Task: estimate the PET-MAD (a learned potential) result for germanium diffusion via Si¹⁺–Si¹⁺–O in model A of the Si(111)/SiO2 interface (entry 16, d(Si–Si) = 2.30 Å, ∠Si–O–Si = 135°).
Answer: formation energy referenced to the atom in crystalline Si 3.60 eV and migration energy barrier 0.346 eV